Computed values

Task: estimate the HSE06 hybrid DFT result for tetragonal Ra2ZrO4 [No. 139].
Answer: magnetic moment per atom 0.00 μB per atom

Task: estimate the PBEsol+DMFT at 600 K with a fixed double counting, paramagnetic result for cubic AgCo8S8 [No. 225] (double counting: fixed, kelvin: 600).
Answer: charge gap of the paramagnetic DMFT solution 0.0 eV, m*/m_DFT from DMFT 1.5, DMFT Sommerfeld coefficient per mole of formula units 50.7 mJ/(mol K²), maximum single-axis long-lived local moment of the paramagnetic phase from DMFT 0.2 μ_B and maximum DMFT instantaneous local moment √⟨m_z²⟩ 1.51 μ_B

Q: What does r2SCAN meta-GGA give for hexagonal Ca6Cu5Si7 [No. 189]?
A: The volume is 20.1 Å³ per atom.

Q: What does DFT (PBE) give for MgCu4In [F-43m]?
A: The volume is 14.8 Å³ per atom.

Q: What does r2SCAN meta-GGA give for tetragonal Ti4PbBi [No. 107]?
A: The formation enthalpy is -0.16 eV atom⁻¹.

Q: What does r2SCAN meta-GGA give for orthorhombic YIn [No. 63]?
A: The formation enthalpy is -0.62 eV atom⁻¹.

Q: What does r2SCAN+U give for RbCoO2 [Pna21]?
A: The crystal density is 4.45 g/cm^3 and the decomposition energy (negative if stable) is 5 meV/atom.
Experiment gives RbCoO2 (orthorhombic, Pbca) a density of 4.46 g/cm³ (powder, directly measured, not X-ray density).

Q: What does HSE06 hybrid DFT give for tetragonal Hf2W2SiH5 [No. 129]?
A: The calculated bandgap energy is 0.00 eV.

Task: estimate the r2SCAN+U fit to orders, mean field result for ilmenite-type NiMnO3 [R-3] (transition: Curie).
Answer: mean-field T_C from exchange constants fitted to the energies of magnetic configurations 307 K

Q: What does a learned potential, on a structure that the potential relaxed and DFT didn't give for monoclinic NaSbSe2 [No. 8]?
A: The volume after relaxation with a machine-learning interatomic potential instead of DFT is 25.47 Å³ per atom, the MLIP formation energy (MLIP-relaxed structure, no DFT relaxation) is -0.705 eV atom⁻¹ and the energy relative to competing phases from a machine-learning potential, on a geometry optimized with the potential but not with DFT is 32 meV/atom.

Q: What does r2SCAN meta-GGA give for tetragonal LaNi4P3 [No. 123]?
A: The shear modulus G is 36 GPa and the Young modulus is 99.1 GPa.

Task: estimate the r2SCAN+rVV10 result for monoclinic CsTlF2 [No. 15].
Answer: formation enthalpy -2.40 eV atom⁻¹

Q: What does r2SCAN+U give for monoclinic Cr2VF6 [No. 14]?
A: The largest atom-resolved magnetic moment is 3.13 μ_B, the saturation magnetization is 1.12 T and the energy by which FM order is favored over the best competing order is 2 meV per magnetic atom.

Task: estimate the r2SCAN+rVV10 result for Tl2Au2ThTe4 [I-42d].
Answer: volume 29.3 Å³ per atom

Task: estimate the r2SCAN+U result for orthorhombic Na2Mn3F12 [No. 35].
Answer: calculated bandgap energy 0.63 eV

Q: What does DFT (PBE) give for orthorhombic RhPSe [No. 29]?
A: The volume is 16.7 Å³ per atom.